Simulation summary

Within HSE06, a neutral vacant Al site (VAl) (site 1 of 2) in triclinic LiHAlPO₅ (P1̄) (cell size N_atoms = 36) is found to have a theoretical maximum bandgap in the neighbourhood of the Fermi energy of 6.052 eV, a theoretical HOMO-LUMO gap of 0.596 eV and a net spin magnetic moment per cell of 3 μ_B.
Within LDA, a neutral Ga interstitial in In5GaP2Sb4 (Pmm2) (24-atom cell, from the pure elements) (remark: doubtful: it includes the strain energy of another functional's geometry) is found to have a formation enthalpy of 0.9 eV.
Neutral $\mathrm{V_{Bi}}$ in CoCuSnBi (P3m1) (36-site supercell, all Δμ = 0 relative to the elemental phases) was studied in LDA (remark: doubtful: it includes the strain energy of another functional's geometry), where its formation enthalpy equals 2.5 eV.
BeSe$_{8}$ (P1) (intermediate pair configuration) was studied in PBEsol (remark: doubtful: it includes the strain energy of another functional's geometry), where its pairwise interaction energy ΔE$_{int}$ (positive = repulsive) equals -0.889 eV.